First-principles data

1. interstitial O in a stack of amorphous HfO2 and amorphous SiO2 between TiN(001) electrodes with 1.7 more O per nm², 10.5 Å from the electrode's outer plane at interface 1 (with the amorphous HfO2) and 1.7 Å from the boundary between the oxides, in the amorphous HfO2, 8.6×10¹³ per cm²: hybrid DFT (HSE06) (remark: one site in one model; the defect moves or rebonds away from this site; the charge is unsure) defect charge q for the Fermi level at that of the electrode -2 e
2. yttrium aluminum garnet (Al₅Y₃O₁₂), substitutional Na impurity at the Y site: hybrid DFT (HSE06) zero-phonon line (ZPL) for electron capture at q = -1 4.94 eV, d_FC (electron capture, initial charge state -1) 1.30 eV, average phonon energy ⟨ħω⟩ for electron trapping at a defect of charge -1 67 meV, Huang–Rhys factor (lower bound) for electron capture in the -1 charge state 19.5, configuration-coordinate crossing-point barrier for electron capture by the -1 charge state 2.55 eV, vertical emission energy for radiative electron capture by the -1 state 3.64 eV
3. amorphous SiO2 with 4.1 OH per nm², reaction O-H* + Si2H6 → O-SiH2(SiH3)* + H2 (first ligand exchange), 1.45 nm² cell: r²SCAN+rVV10 (remark: one patch of a glass that a learned potential made) zero-point energy correction to the activation barrier from the adsorbed state -0.12 eV, ΔZPE (separated reactants → transition state) -0.09 eV, ΔE_ZPE for reactant adsorption before reaction 0.03 eV, vibrational zero-point energy of the separated products relative to the separated reactants -0.17 eV
4. H-terminated Si(100)-(2×1), one H per surface dimer atom, reaction Si-H* + HfCp2Cl2 → Si-Hf(C5H5)Cl2* + CpH (HfCp2Cl2 = dichlorobis(cyclopentadienyl)hafnium), 1.18 nm² cell: HSE06-D3(BJ)//r²SCAN+rVV10 (remark: r2SCAN+rVV10 missed its lab check on barriers) activation barrier from the adsorbed state 2.10 eV, transition-state energy relative to the separated reactants 1.35 eV
5. the reaction Mo(HN(CH3)2)(NH2)* → Mo(NH2)* + HN(CH3)2* on Mo/N-terminated β-Mo2N(001): r²SCAN+rVV10//rev-vdW-DF2 (remark: the same calculation in rev-vdW-DF2 missed its lab check) activation energy (E_a) relative to the adsorbed reactant state 0.63 eV
6. hydroxylated monoclinic ZrO2(-111), with 4.5 bridging OH per nm², aniline adsorbed, 1.33 nm² cell: transition-state theory on rev-vdW-DF2//r²SCAN+rVV10 (remark: not checked against measurements; includes a rearrangement of the surface) activation energy of non-dissociative desorption at 250 °C (Arrhenius) 1.35 eV, base-10 logarithm of the rate constant for desorption of the intact molecule in s⁻¹ at 150 °C 1.6, base-10 logarithm of the rate constant for desorption of the intact molecule in s⁻¹ at 250 °C 4.7, base-10 logarithm of the rate constant for desorption of the intact molecule in s⁻¹ at 350 °C 6.8, base-10 logarithm of the rate constant for desorption of the intact molecule in s⁻¹ at 450 °C 8.3
7. isolated slab with 5 metal-atom layers built from bulk P42/nmc Hf₀.₅Zr₀.₅O₂ in the (101) orientation, indexed on a 3.6 × 3.6 × 5.2 Å cell, Hf and Zr in alternate planes, with 4 × (O added as a peroxide) on each face per 45 Å² cell: one-shot HSE06 on r²SCAN+rVV10 orbitals and geometries (remark: not checked against measurements; it may have no barrier to the lower form; only metastable) surface energy σ (mean of both faces, relative to the crystal and free O2 at 0 K) 2.2 J m-2, energy above the monoclinic bulk (space group P21/c), with O₂ referenced to the free molecule at 0 K 735.0 meV per cation, peroxide formation energy per added O, referenced to the clean slab and O₂ (negative = exothermic) 0.693 eV, Δ(E_vac − E_VBM) relative to the bare film (bulk VBM, mean of the two faces) 0.41 eV
8. polar orthorhombic (Pca21) HfO2 with Mg on 6.25% of the cation sites and compensating vacancies on 3.12% of the O sites, stress-free, one quasi-random Hf30Mg2O62 cell: r²SCAN+rVV10 mean Mg charge state from Bader partitioning, positive for electron loss 1.77 e, mean Hf charge state from Bader partitioning, positive for electron loss 2.73 e, mean O charge state from Bader partitioning, positive for electron loss -1.38 e
9. periclase (MgO), substitutional Ni impurity at the Mg site, charge +2, no free-carrier scattering: r²SCAN + T-matrix and Boltzmann transport (remark: this method missed its lab check on dopants that give free carriers; the defect's scattering is probably a little low) critical defect concentration for a 10% drop in κ_L at 300 K 4.5e+19 per cm³, critical defect concentration for a 50% drop in κ_L at 300 K 8.3e+20 per cm³
10. clean a-HfO₂, etch step HF(g) → F (on 1 Hf) + H (on 1 O) (HF splitting its H-F bond, starting over Hf and O), 1.19 nm² cell: HSE06-D3(BJ)//r²SCAN+rVV10 (remark: not checked against measurements; one patch of a glass that a learned potential made) initial-state adsorption energy E_ads (negative values indicate binding) -0.44 eV, reaction energy relative to the separated reactants -2.36 eV
11. H interstitial near the amorphous SiO₂/amorphous InGaZnO₄ interface, 1.9 Å into the amorphous InGaZnO4 from interface 2, bonded to 1 O at charge +1, bonded to 1 O at charge -1, Fermi level at the VBM of amorphous InGaZnO4, against H2 molecules: HISS (remark: one site in one model; not checked against measurements) defect formation energy in charge state +1 -3.58 eV
12. uncovered (0001) face of cobalt, surface Co atom (bonded to H and 9 Co, and to Si of the adsorbate; 0.1 Å above the adsorbate-free surface's top heavy atom) beside reacted SiH(NMe2)3 (split into C6H18N3Si (on Co) and H (on Co)), coverage 1.19 per nm²: r²SCAN+rVV10 (remark: other products may be lower) internuclear distance of the cobalt-hydrogen bond 1.67 angstrom, smallest bonded Co–Co distance 2.46 angstrom, maximum Co–Co bond length 2.51 angstrom, Co–Si bond length to the adsorbate 2.31 angstrom
13. strontium-doped tetragonal Hf₀.₅Zr₀.₅O₂ (space group P42/nmc) with Sr on 3.12% of its cation sites and compensating vacancies on 1.56% of its O sites, clamped to the polar phase's (111) plane at 0% biaxial strain, in its own lowest orientation, one quasi-random Zr16Hf15SrO63 cell: r²SCAN+rVV10 mean Sr charge state from Bader partitioning, positive for electron loss 1.59 e, mean Hf charge state from Bader partitioning, positive for electron loss 2.73 e, mean Zr charge state from Bader partitioning, positive for electron loss 2.70 e, mean O charge state from Bader partitioning, positive for electron loss -1.36 e
14. gas-phase dissociation SnCl4(SMe2) → SnCl4 + Me2S: B2GP-PLYP-D3(BJ)//ωB97X-D3(BJ) (remark: not checked against measurements) bond dissociation energy at 0 K 0.56 eV
15. Al(CH₃)ClI(ads) → AlClI(ads) + CH₃(ads) on Al₃Ta(110) with Al termination: harmonic transition-state theory on optB88-vdW//rev-vdW-DF2 (remark: the same calculation in rev-vdW-DF2 missed its lab check on barriers; the saddle has no imaginary mode on a rigid slab) decadic logarithm of the forward rate coefficient in s⁻¹ at 200 °C 4.3, decadic logarithm of the forward rate coefficient in s⁻¹ at 300 °C 5.7, decadic logarithm of the forward rate coefficient in s⁻¹ at 400 °C 6.8, log10 of the reverse rate constant in s⁻¹ at 300 °C, per site at unit coverages 9.9, log10 γ at 300 °C, γ = reaction probability per gas-surface collision 0.0
16. Al(CH₃)₂I(ads) on Al₃Ti(110) with Al termination: r²SCAN+rVV10//rev-vdW-DF2 (remark: the same calculation in rev-vdW-DF2 missed its lab check; an adsorbate has partly split; some starts fell apart, so it may be short-lived) binding energy to the surface (negative if bound) -1.37 eV, formation energy relative to Al(s), CH₄(g), HI(g) and H₂(g) -1.04 eV
17. bare Cu(111), surface Cu atom (bonded to 9 Cu, and to I of the adsorbate; level with the adsorbate-free surface's top heavy atom; one of 2 alike) beside intact adsorbed CH3I, coverage 1.14 per nm²: PBEsol ΔSCF on r²SCAN+rVV10 geometries (remark: its lab check passed, but had no case like this) Cu 2p3/2 core-level binding energy relative to E_F (calibrated against one experimental peak) 932.69 eV, XPS chemical shift of Cu 2p3/2 from the substrate component -0.12 eV
18. amorphous SiCN:H dielectric whose H atomic fraction is 39% (represented by Si₃₆N₂₂C₂₈H₅₄), reaction Si-C + H2O → Si-OH + H-C of one molecule with one Si-C bond, at one 1.9 Å bond picked as typical, with the attacked Si bonded to 1 N and 3 C, and the leaving C to 1 H and 3 Si at angles of 104°, 110° and 121° to the bond: rev-vdW-DF2 on r²SCAN+rVV10 geometries (remark: not checked against measurements; the glass is a bond-switching model) pre-reactive complex energy relative to the separated reactants (free molecule and empty glass) 0.08 eV
19. α-Al₂O₃, Ni interstitial, charge +2, 2 unpaired electrons, no free-carrier scattering, 1e20 defects/cm³, averaged over directions: HSE06 (partly with r²SCAN force constants) + T-matrix and Boltzmann transport (remark: the same calculation in r2SCAN missed its lab check on dopants that give free carriers; the defect's scattering is probably a little low; leaves out scattering by the defect's spin or reorientation) k_L (T = 300 K, boundary scattering length 20 nm) 10.3 W/(m K), k_L (T = 300 K, boundary scattering length 100 nm) 16.3 W/(m K), k_L (T = 300 K, boundary scattering length 1000 nm) 24.1 W/(m K)
20. gas-phase reaction TaCl5 + HF → TaFCl4 + HCl: transition-state theory on ωB97M-V//PBE0-D3(BJ) (remark: not checked against measurements; the reactants first form a complex; the barrier from the reactants' complex may be much higher) log10(k_obs/s⁻¹) under pseudo-first-order conditions, 100 Pa co-reactant, 200 °C 3.5, log10(k_obs/s⁻¹) under pseudo-first-order conditions, 100 Pa co-reactant, 300 °C 3.4, log10(k_obs/s⁻¹) under pseudo-first-order conditions, 100 Pa co-reactant, 400 °C 3.4
21. F occupying the oxygen site in a-InGaZnO₄, at an O site originally bonded to Ga at 1.81 Å, Zn at 2.00 Å, In at 2.10 Å, Fermi level at the conduction band minimum, against ½F2 and ½O2: HISS (remark: a learned potential made the glass; not checked against measurements; one site in one model; includes a lasting rearrangement of the glass) formation energy in charge state -1 0.37 eV
22. a 4-atom Pt cluster on bare wurtzite ZnO(10-10), lowest form found, unreacted with the surface: DFT (PBEsol) (remark: the same calculation in r2SCAN+rVV10 missed its lab check; rests on an intact structure that is metastable against reacting with the surface; the program warned about an electronic state) mean adsorption energy per atom relative to free atoms (positive = exothermic) 4.51 eV
23. clean (110) facet of Mo, reaction MoCl5 → MoCl4* + Cl* at a full inhibitor layer of acetone (bound by acetone → C3H5O* + ½ H2; 4.6 per nm²), 1.54 nm² cell, gas at 10 Pa: transition-state theory on rev-vdW-DF2//r²SCAN+rVV10 (remark: not checked against measurements; each molecule is taken to wait as the bound ion; from a constrained structure, not a true saddle; the adsorbed precursor is ionized, so this holds only at about one per cell; the inhibitors move aside, over an unknown barrier; with estimated vibrations) log10 k_fwd (k_fwd in s⁻¹, adsorbed reactant) at 400 °C 7.6
24. OH adsorbed on bare θ-TaN(0001), ending in Ta, coverage 1.12 per nm², reacted: split into O (on Ta) and H (on Ta), 1 O-H bond opened: vdW-DF2 (remark: the same calculation in r2SCAN+rVV10 missed its lab check; the surface is metastable, as it has a lower form; other products may be lower) reaction energy for chemisorption from the gas, with reaction at the surface (negative = exothermic) -6.88 eV
25. Nb(110)/w-AlN(0001)/Nb(110) capacitor in short circuit, 8 cation planes thick, bcc Nb strained to fit the film, abrupt single-domain model: r²SCAN+rVV10 (remark: this method missed its lab check; includes any change in the interface's bonding) change in electron barrier height on polarisation reversal (pointing away from the electrode minus towards it) -0.56 eV, electron barrier for polarization away from the electrode minus that for polarization toward it, with the difference scaled to a thick film -0.55 eV, effective screening length of the electrodes -0.018 angstrom
26. gas-phase oxidative addition Rh(C2H4)2(acac) + NH3 → RhH(C2H4)2(acac)(NH2), acac: acetylacetonate: ωB97M-V//ωB97X-D3(BJ) (remark: this method missed its lab check on transition metals' reaction enthalpies) reaction enthalpy ΔH_r (298 K) 106.7 kJ/mol, reaction Gibbs energy Δ_rG at 100 °C and 1 bar 157.0 kJ/mol, reaction Gibbs energy Δ_rG at 200 °C and 1 bar 170.4 kJ/mol, reaction Gibbs energy Δ_rG at 300 °C and 1 bar 183.5 kJ/mol, reaction Gibbs energy Δ_rG at 400 °C and 1 bar 196.4 kJ/mol
27. the C40 NbSi2(0001) / 3.3 O atoms per nm² / C40 NbSi2(0001) junction, listed from the bottom up, close-packed rows parallel: DFT (r2SCAN) (remark: an idealized interface; a lower structure may exist) mean net atomic charge of interlayer O (Bader analysis) -1.67 e, shortest O-Si contact 1.69 angstrom, shortest O-Nb contact 2.09 angstrom
28. S substituting for Si at the coincidence interface of C54 TiSi2(001) with bcc Ta(110), one solute atom per 1.18 nm², matched at 6:15 surface cells, rotated by 10.7°, Ta strained by 1.6% and 0.2%, with a the shortest axis and c the longest: DFT (r2SCAN) (remark: this method missed its lab check; an idealized interface, with no sites tried inside the Ta; the conductor would break within itself first) Rice-Wang change in cleavage work per impurity atom (negative when embrittling), impurity left on the Ta side of the cleaved interface -1.68 eV, change in work of separation per area for cleavage that leaves the solute on tantalum -0.23 J m-2
29. NbB2 [P6/mmm], Co on Nb's site: DFT (r2SCAN) (remark: not checked against measurements; the ideal crystal is unstable in this method) solution energy of Co relative to bulk Co and bulk Nb 1.99 eV
30. Ru(0001) with 1.0 O per nm² on its terrace, etch step *Ru + *O → RuO(g) (the Ru is an adatom, and takes O from the terrace), 1.01 nm² cell: rev-vdW-DF2//r²SCAN+rVV10 (remark: not checked against measurements; its electronic state is in doubt; the open-shell product is less sure) reaction energy including product desorption 5.57 eV, desorption energy (E_des) of the gas-phase product 5.39 eV, negative of the adsorption energy of the gaseous product in its most stable adsorbed form found 5.60 eV
31. inward diffusion of H at the Co/Si-terminated CoSi(100) surface, 1.3 H atoms/nm², from its most stable site on the surface to that up to 2.15 Å deep: rev-vdW-DF2 (remark: not checked against measurements) ZPE-uncorrected overall barrier 0.98 eV, ΔE_ZPE (transition state minus initial state) 0.02 eV, rate prefactor ν at 300 °C 7.8e+12 s⁻¹
32. Pd₂BaP₂ [P4/mmm, No. 123], r2SCAN structure: DFT (PBEsol) average Fermi velocity 8.44 ×10⁵ m/s